Computed values

The neutral point defect Ca_i in monoclinic Ca2Mg4AsN3 (#8) (cell size N_atoms = 50) was studied in PBE, where its largest displacement magnitude among host-lattice atoms equals 1.818 Å.